DFT results

Mn17Zr2 [Cm]; r2SCAN; Zr 4d orbital occupancy per atom: 3.2; occupied Zr 4d band centre relative to E_F: -1.80 eV; Mn 3d orbital occupancy per atom: 5.6; occupied Mn 3d band centre relative to E_F: -3.28 eV
Y3La4CaSe8 [R-3m]; r2SCAN+rVV10; La 5d orbital occupancy per atom: 2.2; La 4f orbital occupancy per atom: 0.2; occupied La 4f band centre relative to E_F: -2.35 eV; Y 4d orbital occupancy per atom: 2.1; Se 4p orbital occupancy per atom: 4.6; occupied Se 4p band centre relative to E_F: -4.72 eV